Task: estimate the PET-OMat-S (machine-learned potential) result for the Cu-In-Sn compound Cu$_{2}$InSn (Cmmm, orthorhombic) (remark: doubtful: it relaxed to a cell whose proportions differ from the given one's by over 8%).
Answer: heat of formation 0.17 eV per atom

Task: estimate the SCAN0 result for PbHfSe3 (Amm2).
Answer: strong optical absorption onset E$_{onset}$ at 10 μm⁻¹ 3.075 eV, reflectivity R(λ = 589 nm) 27.62 %, real refractive index (589 nm) 3.215, k at 589 nm 0.000, real refractive index (193 nm) 1.928 and k at 193 nm 2.237